Calculated properties

mBEEF predicts that monoclinic AgHgS (C2/m, no. 12) (remark: doubtful: it relaxed to a cell whose proportions differ from the given one's by over 8%) has a computed band gap of 1.88 eV.

r2SCAN gives the (100) face of CrB-type GeY (4.2 Å slab) a mean distance to the nearest neighbour of 2.747 Å, a distance between the film's outermost nuclei of 2.299 Å and a shortest distance between two atoms of 2.590 Å.